| Compound | System | Method | Remark | Fermi contact hyperfine constant of ⁷⁵As [MHz] | ⁷⁵As anisotropic hyperfine constant b (A∥ = a + 2b) [MHz] |
|---|---|---|---|---|---|
| cubic gallium(III) arsenide | complex formed by boron at the gallium position and a missing gallium atom, charge -1, spin 1, about Cs symmetry, nucleus: As with 1 B at 2.12 Å and 2 Ga at 2.50 Å, with the most spin | DD-PBE0 on HSE06 geometries | the isotropic part lacks core polarization | 129 | 56.3 |